{"formula": "Cs₂NaAlBr₆", "sg": "Fm-3m, no. 225", "xc": "DFT-PBEsol", "E_form [eV/atom]": -1.65}
{"formula": "In₃GaSe₂S₂", "sg": "R3m, no. 160", "case": "+2% biaxial strain in the (0001) plane", "xc": "HSE06+D3(BJ)", "computed band gap [eV]": 1.08}